{"compound": "CoFeF₄", "space_group": "Cmmm, orthorhombic", "system": "-2.4% uniaxial strain along [010]", "method": "vdW-DF-C09", "lowest Γ-point phonon frequency excluding acoustic modes (imaginary reported as negative) [1/cm]": -47.84}
{"compound": "ZrTe", "space_group": "P6̄m2, hexagonal", "system": "+1.5% biaxial strain in the (0001) plane, other dimensions held", "method": "MACE-MPA-0 (machine-learned potential)", "lowest Γ-point phonon frequency excluding acoustic modes (imaginary reported as negative) [1/cm]": 162.7}
{"compound": "ordered Ti₀.₅Hf₀.₅Si₀.₅Ge₀.₅", "space_group": "Pmm2, orthorhombic", "method": "PET-OMAD-S (machine-learned potential)", "lowest Γ-point phonon frequency excluding acoustic modes (imaginary reported as negative) [1/cm]": -36.12}
{"compound": "Ga₂NP", "space_group": "P3m1, trigonal", "system": "on the lattice of Al2NP", "method": "LDA", "lowest Γ-point phonon frequency excluding acoustic modes (imaginary reported as negative) [1/cm]": 83.12}
{"compound": "ScLuO₃", "space_group": "I4/mcm, tetragonal", "system": "on the lattice of BiScO3", "method": "MACE-MPA-0 (machine-learned potential)", "lowest Γ-point phonon frequency excluding acoustic modes (imaginary reported as negative) [1/cm]": -259.3}
{"compound": "purple plague (Al₂Au)", "system": "+1.6% uniaxial strain along [001], other dimensions held", "method": "GGA-PBE", "lowest Γ-point phonon frequency excluding acoustic modes (imaginary reported as negative) [1/cm]": 210.8}
{"compound": "MnCO3", "space_group": "R-3c", "system": "at 5 GPa", "method": "MACE-MPA-0 (machine-learned potential)", "lowest Γ-point phonon frequency excluding acoustic modes (imaginary reported as negative) [1/cm]": 136.5}
{"compound": "berndtite (SnS₂)", "space_group": "P3̄m1, trigonal", "system": "+2% uniaxial strain along [1-100]", "method": "PBEsol+D3", "lowest Γ-point phonon frequency excluding acoustic modes (imaginary reported as negative) [1/cm]": 202.0}
{"compound": "CSn₂N₄", "space_group": "Pm, monoclinic", "method": "PET-OMat-S (machine-learned potential)", "lowest Γ-point phonon frequency excluding acoustic modes (imaginary reported as negative) [1/cm]": -700.0}
{"compound": "MgZnO2", "space_group": "Cmmm", "system": "+1.6% biaxial strain in the (001) plane, other dimensions held", "method": "PBE+D3", "lowest Γ-point phonon frequency excluding acoustic modes (imaginary reported as negative) [1/cm]": 43.08}
{"compound": "HfVO4", "space_group": "P-4m2", "method": "GGA-PBE", "lowest Γ-point phonon frequency excluding acoustic modes (imaginary reported as negative) [1/cm]": -156.6}
{"compound": "Hg₂SnCdS₄", "space_group": "Pmmm, orthorhombic", "method": "PET-MAD-S 1.6 (machine-learned potential)", "lowest Γ-point phonon frequency excluding acoustic modes (imaginary reported as negative) [1/cm]": -74.85}
{"compound": "Ni₅Te₈", "space_group": "P3̄m1, trigonal", "method": "PET-OMat-S (machine-learned potential)", "lowest Γ-point phonon frequency excluding acoustic modes (imaginary reported as negative) [1/cm]": 61.98}
{"compound": "ordered Na₀.₅Li₀.₅Ta₀.₅Nb₀.₅O₃", "space_group": "R3, rhombohedral", "method": "SevenNet-l3i5+D3(BJ) (machine-learned potential)", "lowest Γ-point phonon frequency excluding acoustic modes (imaginary reported as negative) [1/cm]": 123.2}
{"compound": "NbTa₂N₃", "space_group": "Amm2, orthorhombic", "method": "SevenNet-0 (machine-learned potential)", "lowest Γ-point phonon frequency excluding acoustic modes (imaginary reported as negative) [1/cm]": 99.30}
{"compound": "InBP₂", "space_group": "R3m, rhombohedral", "system": "on the lattice of GaBP2", "method": "GGA-PBE", "lowest Γ-point phonon frequency excluding acoustic modes (imaginary reported as negative) [1/cm]": -28.52}